First-principles data

- diamond cubic Si in Fd-3m, Bi(Si)-Cl(i) associate, charge 0, C1 but nearly Cs symmetry, atom: the defect's Cl, with 1 Si and 1 Bi as neighbours: r2SCAN (remark: may depend on the cell's size and k-points) single-atom (Einstein) wavenumber (stiffest axis, with all other atoms held) 385 cm-1, single-atom (Einstein) wavenumber (middle axis, with all other atoms held) 164 cm-1, single-atom (Einstein) wavenumber (softest axis, with all other atoms held) 69 cm-1
- Ir(CH2CHCH2)(CO)3 adsorbed on Si-terminated IrSi(011) (axes b < a < c): rev-vdW-DF2 shortest bond from adsorbate Ir to surface Si 2.62 Å, shortest bond from adsorbate Ir to surface Ir 2.96 Å, shortest bond from adsorbate C to surface Si 1.92 Å, shortest bond from adsorbate C to surface Ir 1.98 Å, shortest bond from adsorbate O to surface Si 1.84 Å, longest Ir-C bond length within the adsorbate 2.28 Å
- gas-phase formation of CoH(CO)3 and CH2CHCH2SiH2SiH3 from Co(CH2CHCH2)(CO)3 and Si2H6 via ligand exchange: PBE0-D3(BJ)//ωB97X-D3(BJ) (remark: not checked against measurements) reaction enthalpy at 298 K 66.7 kJ/mol
- zinc-blende InAs in F-43m, Si on In's site, charge +1, no free-carrier scattering, 1e20 defects/cm³, 300 K, relaxation-time approximation: HSE06 (partly with r²SCAN force constants) + T-matrix and Boltzmann transport (remark: the same calculation in r2SCAN missed its lab check on dopants that give free carriers; the defect's scattering is probably a little low) phonon frequency (below which 50% of the heat is carried) 1.0 THz, phonon mean free path (below which 50% of the heat is carried) 440 nm
- gaseous BFBr2⁻, doublet, anion of: dibromofluoroborane: ωB97X-D3(BJ) harmonic wavenumber (mode 1 of 6 in ascending order) 132 cm-1, harmonic wavenumber (mode 2 of 6 in ascending order) 243 cm-1, harmonic wavenumber (mode 3 of 6 in ascending order) 304 cm-1, harmonic wavenumber (mode 4 of 6 in ascending order) 499 cm-1, harmonic wavenumber (mode 5 of 6 in ascending order) 574 cm-1, harmonic wavenumber (mode 6 of 6 in ascending order) 1089 cm-1
- Ni(PF3)4 on Ni/Si-terminated NiSi(111) with 13.0 preadsorbed Si atoms per nm², in-plane cell area 1.54 nm²: r²SCAN+rVV10//rev-vdW-DF2 (remark: the same calculation in rev-vdW-DF2 missed its lab check on clean surfaces; the search may have missed a lower arrangement of the layer) adsorption energy (negative if bound) -0.61 eV, change in adsorption energy from the clean surface (positive if weaker) 0.02 eV
- beta-Ga2O3 in C2/m, C(O)-H(i) associate, charge +3, on the O site with 3 Ga at 1.84 to 1.94 Å, atom: C with 1 H at 1.09 Å, 2 O at 1.46 Å and 1 Ga at 2.00 Å, part of the defect: r²SCAN ΔSCF (remark: such values missed their lab check; less sure, as charge may have moved towards the hole) core-level C 1s binding-energy shift (relative to interstitial C at charge +4) -4.24 eV, final-state (screening) part of the C 1s shift (relative to interstitial C at charge +4) -0.34 eV
- MgO in Fm-3m, interstitial Ni diffusion, path: the lowest for long-range travel, charge 0: r2SCAN (remark: not checked against measurements) migration barrier at a hydrostatic volume change of -1.5% 0.546 eV, migration barrier at a hydrostatic volume change of +1.5% 0.567 eV, migration barrier at -2% biaxial strain in the (001) plane in the most favourable orientation 0.460 eV, migration barrier at +2% biaxial strain in the (001) plane in the most favourable orientation 0.722 eV, migration barrier at -1% strain under uniaxial stress along [110] in the most favourable orientation 0.517 eV, migration barrier at +1% strain under uniaxial stress along [110] in the most favourable orientation 0.669 eV
- the gas-phase reaction GaMe2(OiPr) → GaMe2(OH) + propene: r²SCAN-D4//PBE0-D3(BJ) (remark: not checked against measurements) activation enthalpy at 298 K (one step) 240.0 kJ/mol
- tetragonal GeO2, V(Ge) defect, charge -2, spin 1, about Ci symmetry, nucleus: Ge with 6 O at 1.85 to 1.90 Å, 1.9 Å from the atom with the most spin, mean of 2 alike: DD-PBE0 on HSE06 geometries (remark: the isotropic part lacks core polarization) isotropic ⁷³Ge hyperfine coupling a 5.81 MHz, axial ⁷³Ge hyperfine coupling b (A∥ = a + 2b) -0.12 MHz
- formation of cyclo[C(CH2CH2)CHCHCHCH]* and OH* from adsorbed ethylcyclopentadienyl and O* on Ru(10-11): rev-vdW-DF2 (remark: this method missed its lab check) activation barrier from the separately adsorbed reactants 1.48 eV
- oxygen vacancy (V_O) in amorphous InGaZnO4 quenched at 270 K/ps, N = 168 atoms, sample 4: DD-PBE0 + transition-state theory with r²SCAN prefactors (remark: a learned potential made the glass; not checked against measurements; corrected for the glass's own relaxation) activation energy of the defect's diffusivity (charge +2, 100 to 400 °C) 1.83 eV, log10 of the diffusivity's Arrhenius prefactor in cm²/s (charge +2, 100 to 400 °C) -1.4